Computed values

With HISS, we obtain for a regular Si-O bond near the interface of orthorhombic Hf0.5Zr0.5O2(100) on amorphous SiO2 (0.6 Å into the amorphous SiO2 from interface 1, total charge 0, reaction: Si-O + H2 → Si-H + H-O) (remark: one path at one site in one model; may include a change elsewhere in the stack; not checked against measurements) an initial-state energy relative to the isolated neutral site and gas-phase H2 of -0.04 eV, an apparent activation energy relative to the separated neutral site and gas-phase H2 of 2.78 eV and a final-state energy on the reaction path, measured from the unreacted neutral site and isolated H2 of 2.11 eV.